DFT results

Compound  Case  Theory  Remark  Transition level above valence band of amorphous Si3N4 (+3/+1) [eV]  Transition level below conduction band of amorphous Si3N4 (+3/+1) [eV]  Transition level above valence band of amorphous SiO2 (+3/+1) [eV]  Transition level below conduction band of amorphous SiO2 (+3/+1) [eV]
B interstitial near the SiO2/Si3N4 interface  1.1 Å into the amorphous Si3N4 from interface 2, bonded to 1 N + 2 O at charge +3, bonded to 1 N + 1 O + 1 Si at charge -1  hybrid DFT (HSE06)  one site in one model; includes a wider rearrangement of the stack; its rebonding leaves an atom further out short of a bond; this method missed its lab check  1.20  3.25  3.53  3.95